First-principles data

Crystal & System & Theory & Remark & Isotropic ¹⁷⁷Hf hyperfine coupling a [MHz] & Axial ¹⁷⁷Hf hyperfine coupling b (A∥ = a + 2b) [MHz] \\
\hline
baddeleyite-type HfO$_{2}$ & F$_{\mathrm{i}}$–Al$_{\mathrm{Hf}}$ complex, charge -1, spin 1/2, about C1 symmetry, nucleus: Hf with 7 O at 2.08 to 2.28 Å and 1 F at 2.12 Å, 2.19 Å from the atom with the most spin & PBEsol on HSE06 geometries & this charge is never the stable one; the isotropic part lacks core polarization & -16.8 & -0.72 \\